Simulation summary

At the SCAN level, a (100) slab of orthorhombic BaCaCdPAs (Cmc21) (8.7 Å thick layer) shows an electron affinity (EA) of 2.76 eV.

At the r²SCAN+rVV10 level, a (0001) slab of rhombohedral MgMn2F6 (R-3) (20.3 Å thick layer) (remark: doubtful: the cell's symmetry or starting geometry may have kept it from a lower structure) shows an electron affinity (EA) of 4.05 eV.

At the r2SCAN meta-GGA level, a nanosheet of trigonal Li2PdBr6 (P-31m) (thickness of 2 layers) shows an electron affinity (EA) of 5.85 eV.

At the HISS+SOC level, the (001) surface of BiGaO3 (P21/c) (7.5 Å film) shows an electron affinity (EA) of 2.45 eV.